DFT results

Al substituting for Si at the coincidence interface of tetragonal MoSi2(110) with β-Si3N4(0001), most open Si site substituted (one solute per 0.53 nm²), 3:1 commensurate cells, misorientation 29.9°, Si3N4 strains 3.1% and 2.8% by r2SCAN (remark: not checked against measurements; an idealized interface, with no sites tried inside the Si3N4) => segregation energy relative to a substitutional site in bulk MoSi2 (negative = favorable segregation) 0.35 eV
substitutional Sb on an Si site at the coincidence interface between tetragonal MoSi2(110) and Si-terminated cubic 3C-SiC(111), substituting on the most compressed Si site, one solute atom per 0.71 nm², matched at 4:9 surface cells, rotated by 0.1°, SiC strained by -2% and -2.3% by r2SCAN (remark: not checked against measurements; an idealized interface, with no sites tried inside the SiC) => segregation energy relative to a substitutional site in bulk MoSi2 (negative = favorable segregation) -0.07 eV
substitutional Ru on Si sites at the MoSi2(110)/TiN(111) interface (tetragonal MoSi2, Ti-terminated TiN), area per solute 0.71 nm², supercell with 4:9 surface cells, rotation angle 0.1°, in-plane strains in TiN of 0.9% and 0.6% by RPBE (remark: not checked against measurements; an idealized interface, with no sites tried inside the TiN) => energy of the solute at its most stable segregation site minus that on a substitutional site in bulk MoSi2 -2.39 eV
B substituting for Si at the coincidence interface of tetragonal MoSi2(110) with Ta-terminated WC-type TaN(0001), substituting on the most compressed Si site, one solute atom per 0.71 nm², matched at 4:9 surface cells, rotated by 0.1°, TaN strained by 2.8% and 2.5% by r2SCAN (remark: not checked against measurements; an idealized interface, with no sites tried inside the TaN) => segregation energy relative to a substitutional site in bulk MoSi2 (negative = favorable segregation) -0.35 eV